{"formula": "CdCl2", "sg": "R-3m", "xc": "SCAN", "effective mass of electrons [m₀]": 0.38}
{"formula": "Ti2Mo2CN", "sg": "I-4m2", "xc": "PBE", "density of states within about 0.4 eV of the Fermi energy [states/eV per atom]": 0.716}
{"formula": "InGaTe5", "sg": "I-4", "case": "(100)-oriented surface, 4.0 Å film", "xc": "LDA", "remark": "doubtful: the cell's symmetry or starting geometry may have kept it from a lower structure", "electron affinity χ [eV]": 5.0}
{"formula": "LiFeAs", "sg": "P4/nmm", "case": "(100)-oriented surface, 5.6 Å film", "xc": "LDA", "remark": "doubtful: it includes the strain energy of another functional's geometry", "E_surf [J/m^2]": 1.7}